DFT results

* GeOTh(021) surface (Cmcm, no. 63): RPBE (remark: on (021), N next to Th, H to Ge and Th) RPBE energy barrier for dissociative chemisorption of NH$_{3}$(g) 0.31 eV, ΔE‡(NH$_{3}$* dissociation, RPBE) 1.00 eV, transition-state energy E$_{TS}$ for dissociative adsorption of NH$_{3}$ with the RPBE functional 0.31 eV
* Ga$_{2}$KMo$_{6}$N$_{9}$ (P-6c2, no. 188): r2SCAN G-modulus 108 GPa, Young's modulus of elasticity 269 GPa
* Ni11Mn2O13 (P-1): r2SCAN+U G-modulus 100 GPa, Young's modulus of elasticity 258 GPa
* SrNd2Os3Si9 (Cm), (311) surface: r2SCAN surface energy γ 1.45 J m⁻²
* Rb4Ba4TiNb2WO15(O2) (P1): r2SCAN bulk modulus B 50 GPa
* CaO$_{5}$Zr$_{2}$ (Cmcm, no. 63): HSE06 total (electronic + ionic) dielectric constant 12.3
* As$_{4}$Mo$_{2}$NbW$_{2}$ (P4/m, no. 83): r2SCAN+rVV10 computed E$_{gap}$ 0.00 eV
* Ag$_{4}$As$_{3}$BCa$_{4}$S$_{12}$ (R3, no. 146): r2SCAN ΔH$_{f}$ -0.96 eV per atom
* Ba3Sc2Te2O12 (P-6m2), (11-20) surface: r2SCAN surface energy γ 0.76 J m⁻²
* C$_{3}$SnTaYZr$_{2}$(10-12) surface (P6$_{3}$mc, no. 186): r2SCAN surface energy γ 1.90 J m⁻²
* ZnZr4Sn3Te4 (P-42m): r2SCAN volume per atom 23.7 Å³ per atom
* MgS (F-43m, no. 216): DD-r2SCANH computed E$_{gap}$ 5.70 eV